Formula  Symmetry  Method  Volume per atom [Å^3/atom]
tetragonal K₂TaVO₆  P4/mmm, No. 123  DFT (PBE)  12.2